DFT results

MoO2(C2H4)I* → MoO2I* + C2H4* on Mo(110); harmonic transition-state theory on r2SCAN+rVV10//rev-vdW-DF2 (remark: the same calculation in rev-vdW-DF2 missed its lab check on barriers); log10(kf/s⁻¹) at 200 °C: 5.6; log10(kf/s⁻¹) at 300 °C: 6.9; log10(kf/s⁻¹) at 400 °C: 7.8
reaction Ru(EtCp)* → Ru(cyclo[C(CHCH3)CHCHCHCH])* + H* on Ru(10-11); harmonic transition-state theory on r2SCAN+rVV10//rev-vdW-DF2 (remark: the same calculation in rev-vdW-DF2 missed its lab check on barriers); log10(kf/s⁻¹) at 200 °C: 7.6; log10(kf/s⁻¹) at 300 °C: 8.5; log10(kf/s⁻¹) at 400 °C: 9.2; log10 of the site-normalized backward rate constant in s⁻¹ at unit coverages, 300 °C: 2.7
surface step BHOC(CH3)(CHC(CH3)(O))* → BOC(CH3)(CHC(CH3)(O))* + H* on the Ir(111) surface; harmonic transition-state theory on r2SCAN+rVV10//rev-vdW-DF2 (remark: the same calculation in rev-vdW-DF2 missed its lab check on barriers; no saddle, as the path falls straight to the products); log10(kf/s⁻¹) at 200 °C: 12.8; log10(kf/s⁻¹) at 300 °C: 12.7; log10(kf/s⁻¹) at 400 °C: 12.6; log10 of the site-normalized backward rate constant in s⁻¹ at unit coverages, 300 °C: 5.0
Al(CH3)Cl* → AlCl* + CH3* on Rh(111); harmonic transition-state theory on optB88-vdW//rev-vdW-DF2 (remark: the same calculation in rev-vdW-DF2 missed its lab check on barriers); log10(kf/s⁻¹) at 200 °C: 10.4; log10(kf/s⁻¹) at 300 °C: 10.8; log10(kf/s⁻¹) at 400 °C: 11.0; log10 of the site-normalized backward rate constant in s⁻¹ at unit coverages, 300 °C: 11.0